Calculated properties

wurtzite ZnO(0001) surface hydroxylated with 5.6 OH/nm² at bridging sites, reaction C4H9S* → C4H8 + SH* at a full inhibitor layer of butanethiol (bound by BuSH + OH* → C4H9S* + H2O; 5.5 per nm²), 1.44 nm² supercell
functional: transition-state theory on HSE06-D3(BJ)//r2SCAN+rVV10
remark: r2SCAN+rVV10 missed its lab check on layers' densities and losses; the polar slab has an unscreened field
Arrhenius activation energy of the forward reaction (250 °C): 2.79 eV
log10 of the rate constant of the forward reaction in s⁻¹ (250 °C): -12.8
log10 of the reverse rate constant in s⁻¹ (250 °C): -5.9

clean W(110), reaction C3H7O* → C3H7* + O* at a full inhibitor layer of isopropanol (bound by iPrOH → C3H7O* + ½ H2; 4.0 per nm²), 1.48 nm² supercell
functional: transition-state theory on rev-vdW-DF2//r2SCAN+rVV10
remark: r2SCAN+rVV10 missed its lab check on layers' densities and losses; a higher saddle may lie on the way; an unconfirmed saddle; an upper limit; its electronic state is in doubt; with estimated vibrations
Arrhenius activation energy of the forward reaction (250 °C): 0.69 eV
log10 of the rate constant of the forward reaction in s⁻¹ (250 °C): 6.9
log10 of the forward rate per site in s⁻¹, ignoring the reverse reaction (250 °C): 6.9

bare Cu(111), reaction C2H5S* → C2H5* + S* at a full inhibitor layer of diethyl disulfide (bound by Et2S2 → 2 C2H5S*; 2.7 per nm²), 1.48 nm² cell
functional: transition-state theory on optB88-vdW//r2SCAN+rVV10
remark: r2SCAN+rVV10 missed its lab check on layers' densities and losses; with estimated vibrations
Arrhenius activation energy of the forward reaction (250 °C): 1.14 eV
log10 of the rate constant of the forward reaction in s⁻¹ (250 °C): 2.1
log10 of the forward rate per site in s⁻¹, ignoring the reverse reaction (250 °C): 2.1

amorphous HfO2 with 6.7 F per nm², reaction C4H9S* → C4H8 + S* + H* at a full inhibitor layer of butanethiol (bound by BuSH + F* → C4H9S* + HF; 4.2 per nm²), 1.19 nm² cell
functional: transition-state theory on ωB97M-V//r2SCAN+rVV10
remark: r2SCAN+rVV10 missed its lab check on layers' densities and losses; one patch of a glass that a learned potential made; the slab has a lower form
Arrhenius activation energy of the forward reaction (250 °C): 2.56 eV
log10 of the rate constant of the forward reaction in s⁻¹ (250 °C): -11.5
log10 of the reverse rate constant in s⁻¹ (250 °C): -1.8
Arrhenius activation energy of desorption of the gaseous product (250 °C): 0.50 eV
log10 of the rate constant of desorption of the gaseous product in s⁻¹ (250 °C): 11.4

clean Mo(110), reaction C5H14NSi* → CH2* + C4H12NSi* at a full inhibitor layer of (dimethylamino)trimethylsilane (bound by SiMe3(NMe2) → SiC5H14N* + ½ H2; 2.0 per nm²), 1.54 nm² supercell
functional: transition-state theory on rev-vdW-DF2//r2SCAN+rVV10
remark: r2SCAN+rVV10 missed its lab check on layers' densities and losses; with estimated vibrations
Arrhenius activation energy of the forward reaction (250 °C): 0.23 eV
log10 of the rate constant of the forward reaction in s⁻¹ (250 °C): 10.3
log10 of the forward rate per site in s⁻¹, ignoring the reverse reaction (250 °C): 10.3

bare Co(0001), reaction C4H10O3P* → C4H10O2P* + O* at a full inhibitor layer of butylphosphonic acid (bound by BuPO3H2 → PC4H10O3* + ½ H2; 5.4 per nm²), 1.47 nm² cell
functional: transition-state theory on optB88-vdW//r2SCAN+rVV10
remark: r2SCAN+rVV10 missed its lab check on layers' densities and losses; with estimated vibrations
Arrhenius activation energy of the forward reaction (250 °C): 1.53 eV
log10 of the rate constant of the forward reaction in s⁻¹ (250 °C): -1.4
log10 of the forward rate per site in s⁻¹, ignoring the reverse reaction (250 °C): -1.4

clean Ru(0001), reaction SiC4H10* + SiC4H9* + H* → Si2C4H11* + C4H9* at a full inhibitor layer of butylsilane (bound by SiH3(nBu) → SiC4H10* + H2; 6.3 per nm²), 1.57 nm² supercell
functional: transition-state theory on r2SCAN+rVV10
remark: this method missed its lab check on layers' densities and losses; with estimated vibrations
Arrhenius activation energy of the forward reaction (250 °C): 2.52 eV
log10 of the prefactor of the forward reaction in s⁻¹ (250 °C): 13.4
log10 of the rate constant of the forward reaction in s⁻¹ (250 °C): -10.9
log10 of the forward rate per site in s⁻¹, ignoring the reverse reaction (250 °C): -10.9

NiSi(010) (bare, space group Pnma, shortest axis b), reaction C4H9S* → C4H9* + S* at a full inhibitor layer of butanethiol (bound by BuSH → C4H9S* + H*; 4.4 per nm²), 1.13 nm² supercell
functional: transition-state theory on r2SCAN+rVV10
remark: this method missed its lab check on layers' densities and losses; a lower path may exist; the slab has a lower form; with estimated vibrations
Arrhenius activation energy of the forward reaction (250 °C): 0.48 eV
log10 of the prefactor of the forward reaction in s⁻¹ (250 °C): 13.5
log10 of the rate constant of the forward reaction in s⁻¹ (250 °C): 8.9
log10 of the forward rate per site in s⁻¹, ignoring the reverse reaction (250 °C): 8.9